DFT results

compound, case, functional, remark, (+1/0) charge transition level above the VBM of 4H-SiC [eV]
an O vacancy near the interface of SiO2 on 4H-SiC(11-20), "3.9 Å into the amorphous SiO2 from interface 1, at a site bonded to 2 Si", DFT (r2SCAN), one site in one model; one charge is only metastable; the same calculation in HSE06 missed its lab check, -1.81